Calculated properties

1. free-standing fluorite (Fm-3m) CeO2(100) slab with 8 cation layers, bare surfaces: r2SCAN+rVV10 (remark: this method missed its lab check) interlayer relaxation between cation layers 1 and 2 relative to the bulk (numbered from the surface, averaged over both faces) 1.2 %, interlayer relaxation between cation layers 2 and 3 relative to the bulk (numbered from the surface, averaged over both faces) 0.3 %, interlayer relaxation between cation layers 3 and 4 relative to the bulk (numbered from the surface, averaged over both faces) 0.1 %, interlayer relaxation between cation layers 4 and 5 relative to the bulk (numbered from the surface, averaged over both faces) 0.0 %
2. gas-phase dissociative electron attachment e⁻ + n-C3F7 → C3F6 + F⁻, parent molecule: heptafluoropropyl radical: r2SCAN-D4//ωB97X-D3(BJ) (remark: not checked against measurements) thermochemical threshold at 0 K -0.57 eV
3. Ti(N(CH3)2)(NH3) on N/Ti-terminated TiN(100): optB88-vdW//rev-vdW-DF2 (remark: the same calculation in rev-vdW-DF2 missed its lab check) formation energy (reference phases: Ti(s), CH4(g), NH3(g), H2(g)) 0.74 eV
4. amorphous In2O3 (a-In2O3), O atom (bonded to 4 In; 2.96 Å from the defect) at interstitial H (charge -1; as a hydroxyl; nearest metals In at 2.7 Å, In at 2.7 Å, In at 2.8 Å, In at 3.0 Å and In at 3.1 Å): r²SCAN (remark: not checked against measurements; a learned potential made the glass; it may ionize in a larger cell; metals trap two of the electrons, and in HSE06 such forms are almost never as stable as charge +1; without the cell's charged background, about 0.2 eV higher per unit of positive charge; with the core hole its sign may differ) initial-state O 1s binding energy relative to the average for oxygen in the defect-free film 0.37 eV, initial-state chemical shift of the O 1s XPS binding energy from the same atom's defect-free value 0.03 eV
5. near-interface Si dangling bond with three Si back-bonds at HfO2/Si(001), 0.7 Å into the Si from interface 2, the lower (001) face of Si against HfO2, total charge +1, reaction: Si-H → bare Si + H in a nearby bond: HISS (remark: one path at one site in one model; a carrier stays in the bands, so the reacting atoms have another charge; the same calculation in HSE06 missed its lab check) forward reaction barrier 2.14 eV
6. RuAl in Pm-3m, free-standing 0.82 nm diameter [100] nanowire, 12 atoms per repeat, as Al6Ru6: r²SCAN (remark: this method missed its lab check on elements' work functions; magnetic here, unlike the bulk, perhaps spuriously) Φ 4.34 eV
7. otherwise H-covered 4H-SiC(000-1) with bilayer steps, band of the umbrella of SiH3 bonded to Si (one mode per cell) at the reacting site after the step SiH4(g) → SiH3* + H* (at an atom of a step's edge and the lower terrace's nearest (bare Si and bare C); with very narrow terraces), computational cell 2.6 nm² in area: rev-vdW-DF2 (remark: the product may have lower forms) harm. freq. 862 cm-1
8. S substitutional at the Pt site of freestanding single-layer 1T-PtS2: rev-vdW-DF2 (remark: not checked against measurements) formation energy when neutral (from α-S and fcc Pt) 2.30 eV, E_f (q = 0, Pt-rich) 2.79 eV, E_f (q = 0, S-rich) 1.30 eV
9. Langmuir–Hinshelwood step Si2H6* + Cl* → SiH3SiH2* + HCl* on the (111) surface of Rh precovered with 6.0 Cl per nm², slab area 1.01 × 10⁻¹⁴ cm² per cell: optB88-vdW//rev-vdW-DF2 (remark: the same calculation in rev-vdW-DF2 missed its lab check on clean surfaces' barriers; it may split as it lands; the path may rise further; only an estimate, as no saddle converged) activation barrier from reactants adsorbed at infinite separation 0.28 eV
10. phosphorus-substituted AlN in the wurtzite structure at an anion-site concentration of 4.17%, no applied stress or strain, Al48P2N46 cell, mono-domain: r2SCAN+rVV10 (remark: this method missed its lab check) piezoelectric strain constant d33 5.2 pm/V, piezoelectric strain constant d31 -2.0 pm/V, piezoelectric strain constant d15 -2.5 pm/V, piezoelectric strain coefficient d33,f of a laterally clamped film, along c 4.07 pm/V
11. dissociative electron attachment to gas-phase RuF3Cl yielding RuF3⁻ + Cl: r2SCAN-D4//ωB97X-D3(BJ) (remark: not checked against measurements; a ground state's spin is unsure) thermochemical threshold at 0 K 0.26 eV
12. amorphous 5:1:6 indium-gallium-zinc oxide, In atom (neighbours O at 2.01, 2.04, 2.22 and 2.51 Å; H at 1.89 Å; nearest metal In at 3.22 Å; 1.89 Å from the defect) at an O vacancy holding one H (charge +1; as H on metal; the missing O was bonded to 2 In and 2 Zn; nearest metals Zn at 2.0 Å, In at 2.2 Å, Zn at 2.2 Å, In at 2.3 Å and Ga at 3.7 Å): HSE06 ΔSCF on r2SCAN geometries (remark: not checked against measurements; a learned potential made the glass; without the cell's charged background, about 0.2 eV higher per unit of positive charge) In 3d core-level binding energy shift relative to the In average in the defect-free film 0.25 eV